First-principles data

When GaAl3As4 (P-43m) is calculated with r2SCAN, the temperature coefficient of the conduction band edge at 300 K (fixed lattice) is -0.13 meV/K, the zero-point renormalization of the conduction band minimum at fixed lattice parameters is -24 meV and the CBM renormalization at 300 K without thermal expansion is -51 meV.
When SiB3 (Imma) is calculated with r2SCAN, the slope of the VB edge energy vs. temperature at T = 300 K in a fixed cell is 0.16 meV/K, the zero-point shift ΔE_VBM without lattice expansion is 154 meV and the VB edge energy shift ΔE_v at 300 K excluding lattice expansion is 173 meV.